DFT results

Si(111), with one OH on each top Si atom, O atom (in Cl2MoO2; bonded to Mo; accepting an H bond from O) of reacted MoO2Cl2 (split into Cl2MoO (on O) and O (on Si)), coverage 0.87 per nm²
functional: r2SCAN ΔSCF on r2SCAN+rVV10 geometries
remark: its lab check passed, but had no case like this; an idealized termination; other products may be lower; less sure, as electrons probably drifted into a level that the hole pulls down
BE(O 1s) relative to E_vac of the surface prior to adsorption (single-line experimental calibration): 535.23 eV

Ag on the Cu sublattice at the Σ5 (310)[001] symmetric tilt GB of θ-phase CuAl₂, A = 0.91 nm² per solute
functional: GGA-PBEsol
remark: not checked against measurements
solute binding energy at the most stable site relative to a substitutional site in bulk CuAl₂, negative if bound: -0.07 eV

reaction Ni(NO)* → Ni* + NO* on Ni/Si-terminated NiSi(010) (axes b < a < c)
functional: RPBE//rev-vdW-DF2
remark: this method puts whole depositions too far uphill
reaction energy with each species adsorbed separately: -0.42 eV

cubic MgZn₇Se₈ (F4̄3m, cubic), F_Se, ordered alloy, 16e site, 3 Zn + 1 Mg neighbours at a mean 2.47 Å
functional: HSE
remark: the host's gap may be too narrow; this method missed its lab check
transition level ε(+1/-1) measured from the VBM: 2.18 eV
transition level ε(+1/-1) measured down from the CBM: 0.32 eV